Calculated properties

| Formula | Method | Remark | Result |
|---|---|---|---|
| the gas-phase reaction TiCl(NH2)3 → TiCl(NH2)2 + NH2 | PBE0-D3(BJ) | not checked against measurements | bond dissociation enthalpy, ΔH_298 339.0 kJ/mol; reaction entropy at 298 K and 1 bar 172 J/(mol K) |
| gas-phase reaction WMeCl5 → WCl5 + Me | r2SCAN-D4//PBE0-D3(BJ) | spin-orbit coupling is treated only roughly | bond dissociation enthalpy, ΔH_298 98.3 kJ/mol |